compound	symmetry	method	remark	result
Ca4Mg3Au	P4/mmm	r2SCAN	metallic, and in good metals electrons carry most of the heat	K/μ 2.08; vl 4.04 km s⁻¹; sound velocity vT (shear mode) 2.19 km s⁻¹; average sound velocity 2.44 km s⁻¹; θ_Debye 237 K; κL,min 0.50 W m⁻¹ K⁻¹
Y3ScP4	P2/c	r2SCAN	-	Im ε_inter at ħω = 0.5 eV 0.72; Im ε_inter at ħω = 0.75 eV 0.64; Im ε_inter at ħω = 1 eV 7.2; Im ε_inter at ħω = 1.25 eV 11; Im ε_inter at ħω = 1.5 eV 13; Im ε_inter at ħω = 2 eV 11
RaNiH4	Cmcm	r2SCAN	-	Im ε_inter at ħω = 0.5 eV 2.2; Im ε_inter at ħω = 0.75 eV 3.7; Im ε_inter at ħω = 1 eV 2.6; Im ε_inter at ħω = 1.25 eV 2.0; Im ε_inter at ħω = 1.5 eV 1.5; Im ε_inter at ħω = 2 eV 4.6
PdAg2Au	P4/mmm	r2SCAN	-	absorptive part ε2 of the interband dielectric function averaged from 800 to 2500 nm 15
Sc2WO6	P321	r2SCAN	-	ab-plane hole mass 8.7 m_e; hole effective mass along the c axis 3.5 m_e
Ac2MgMoO6	P-1	r²SCAN+U	-	E(VB) − E(VB−1) in the spin channel of the valence-band maximum 0.00 eV
C2H12F6N2O6P2U2	P-1	r²SCAN+rVV10	-	stiffness matrix element C24 -8.8 GPa; stiffness matrix element C25 -6.7 GPa; stiffness matrix element C26 -7.8 GPa; stiffness matrix element C34 -1.6 GPa; stiffness matrix element C35 1.4 GPa; stiffness matrix element C36 4.1 GPa
Na2BaTiO4	I-42m	r2SCAN	-	Ti–O nearest-neighbor distance 1.83 angstrom; Na–O nearest-neighbor distance 2.26 angstrom; Ba–O nearest-neighbor distance 2.80 angstrom
AuAs4	P21/c	r2SCAN	-	average Bader volume of Au 23.1 Å3; average Bader volume of As 22.5 Å3
K4PtAs2	R-3m	r²SCAN+rVV10 shifted to the HSE06 gap	-	photon energy at which the direct absorption coefficient reaches 10 μm⁻¹ 1.29 eV; theoretical maximum power conversion efficiency of a 0.5 μm thick solar cell from direct absorption 23.1 %
TbDy2YN4	P2/m	r2SCAN	-	E_f -1.97 eV atom⁻¹
MgIr4Zn2Sn	P4/mmm	r2SCAN	-	E_f -0.28 eV atom⁻¹
BaIrN	P42/mmc	HSE06	-	calculated E_gap 0.00 eV
NbNi4Au	F-43m	r2SCAN	-	Fermi-level density of states g(EF) in the presence of SOC 0.62 per eV per atom
Pb3MgTa2O9	P-3m1	r2SCAN	-	energy separation between the two highest valence bands 0.25 eV
YPt7Sn2P2	I4/mmm	r2SCAN	-	Im ε_inter at ħω = 3 eV 13; Im ε_inter at ħω = 5 eV 7.0
Y6CN2S2	C2/m	r2SCAN	-	Fermi-level density of states 0.30 per eV per atom
MnGa2TeS3	P1	r2SCAN	-	E(VB) − E(VB−1) in the spin channel of the valence-band maximum 0.16 eV
Sc4Au5Zn	P4/mmm	r2SCAN	-	Fermi-level density of states 0.48 per eV per atom
Na5U2Cl12	P-1	r²SCAN+U	-	mean atomic volume 25.0 Å3/atom
Mg2AgGaAl	P21/m	r2SCAN	-	Ag 4d PDOS at EF (states/eV/Ag atom) 0.028; Ga 4s PDOS at EF (states/eV/Ga atom) 0.057; Ga 4p PDOS at EF (states/eV/Ga atom) 0.34; Al 3p PDOS at EF (states/eV/Al atom) 0.26
Na2Mg2FeH8	Pbam	r²SCAN shifted to the HSE06 gap	-	n (E ∥ a, λ = 589 nm) 1.79; n (E ∥ b, λ = 589 nm) 1.85; n (E ∥ c, λ = 589 nm) 1.89
RbCdPO4	P21/m	r²SCAN shifted to the HSE06 gap	-	photon energy at which the direct absorption coefficient reaches 1 μm⁻¹ 5.77 eV; calculated absorption onset relative to the band gap 0.96 eV; photon energy at which the direct absorption coefficient reaches 10 μm⁻¹ 6.52 eV; direct contribution to the absorption coefficient at 589 nm 0.00 per μm; theoretical maximum power conversion efficiency of a 0.5 μm thick solar cell from direct absorption 0.0 %
TaCoAl5	P4/mmm	r2SCAN	-	small-sphere absorption in water over the 400–700 nm range 16 μm²/μm³; small-sphere absorption in water over the 700–1350 nm range 6.9 μm²/μm³